Computed values

formula & symmetry & system & theory & remark & result \\
\hline
monoclinic hafnium(IV) oxide & P21/c & interstitial H atom neighboring a vacancy on the O sublattice, oxygen site having 3 hafnium neighbours, mean distance 2.08 Å, excess of spin-up over spin-down worth 0 μB at charge +3 and 1 μB at charge +2 & DD-r²SCAN & one charge is never the lowest (negative U); the pair isn't bound at some charges; from an extrapolated curve; such barriers missed their lab check, and real ones can be far lower & classical electron capture barrier at charge +3 from the configuration coordinate diagram 0.42 eV \\
4H-carborundum & - & interstitial H atom neighboring a vacancy on the C sublattice, k configuration on the C sublattice, M(q = +1) = 0 μ_B, M(q = 0) = 1 μ_B & r²SCAN & from an extrapolated curve; such barriers missed their lab check, and real ones can be far lower & classical electron capture barrier at charge +1 from the configuration coordinate diagram 0.33 eV \\
wurtzite GaN & P63mc & Mn on Ga's site next to a vacancy of N, net spin 4 μB at charge +1 and 5 μB at charge 0, in a metastable form at charge +1 & HSE & such barriers missed their lab check, and real ones can be far lower & classical electron capture barrier at charge +1 from the configuration coordinate diagram 0.77 eV; Marcus-theory energy barrier to electron capture, initial charge +1 1.00 eV; hole capture barrier from Marcus theory (initial charge state 0) 0.01 eV \\
beta-gallium sesquioxide & C2/m & vacancy on the Ga sublattice neighboring a Ca-for-Ga substitution, 4-fold O-coordinated Ga site (mean distance 1.84 Å) and 6-fold O-coordinated Ga site (mean distance 2.00 Å), total magnetic moment 1 μB for q = +1 and 2 μB for q = 0 & DD-r²SCAN & the same atoms are lower as another defect; the spin is unsure; may be a broken-symmetry spin state; the host also self-traps holes; from an extrapolated curve; such barriers missed their lab check, and real ones can be far lower & hole capture barrier Eb (classical, CCD, initial charge state q = 0) 0.06 eV \\
HfZrO4 & Pc & interstitial N, net spin 0 μB at charge -1 and 1 μB at charge -2 & HISS & one charge is never the lowest (negative U); the host also self-traps holes; such barriers missed their lab check, and real ones can be far lower & hole capture barrier Eb (classical, CCD, initial charge state q = -2) 0.39 eV \\
low quartz (silicon(IV) oxide) & - & Zr-for-Si substitution neighboring an Al-for-Si substitution, μ_tot(q = +1) = 2 μB, μ_tot(q = 0) = 1 μB, q = 0 in a metastable atomic configuration & HSE & it has rearranged away from the named sites; the same atoms are lower as another defect; the carrier changes its orbital on the way; one vibration describes it poorly; from an extrapolated curve; such barriers missed their lab check, and real ones can be far lower & hole capture barrier Eb (classical, CCD, initial charge state q = 0) 1.11 eV; hole capture barrier from Marcus theory (initial charge state 0) 0.43 eV \\